PBEsol+DMFT gives La2OsRu2Ni (C2/m, no. 12) a largest lasting moment of a d shell in the paramagnet of 0.096 μB, a largest instantaneous moment of a d shell of 1.538 μB and a mass enhancement of the quasiparticles of 1.175.
PBEsol+DMFT predicts that Mo5Ge3 (I4/mcm, no. 140) has a largest lasting moment of a d shell in the paramagnet of 0.102 μB, a largest instantaneous moment of a d shell of 1.768 μB and a mass enhancement of the quasiparticles of 1.126.
PBEsol+DMFT predicts that MnIrPt6 (I4/mmm, no. 139) ((001) biaxial strain, ε = -1.2%) has a largest lasting moment of a d shell in the paramagnet of 4.256 μB and a largest instantaneous moment of a d shell of 4.330 μB.
PBEsol+DMFT gives CoFe3N4 (Fmm2, no. 42) a largest lasting moment of a d shell in the paramagnet of 0.285 μB, a largest instantaneous moment of a d shell of 1.841 μB and a mass enhancement of the quasiparticles of 1.412.
PBEsol+DMFT gives Cu4Ni2SiGeO10 (Cm, no. 8) (+2.25% strain along the [001] axis, no transverse cell relaxation) a largest lasting moment of a d shell in the paramagnet of 1.888 μB and a largest instantaneous moment of a d shell of 1.918 μB.
PBEsol+DMFT gives C6H18Cr2N12 (R-3, no. 148) (1 GPa) a largest lasting moment of a d shell in the paramagnet of 3.100 μB and a largest instantaneous moment of a d shell of 3.259 μB.
PBEsol+DMFT predicts that Ta2TiWCo8 (P-4m2) (at 6 GPa) has a largest lasting moment of a d shell in the paramagnet of 0.303 μB, a largest instantaneous moment of a d shell of 1.614 μB and a mass enhancement of the quasiparticles of 1.412.
PBEsol+DMFT predicts that Pd8SbP2 (C2/m, no. 12) has a largest lasting moment of a d shell in the paramagnet of 0.012 μB, a largest instantaneous moment of a d shell of 0.739 μB and a mass enhancement of the quasiparticles of 1.036.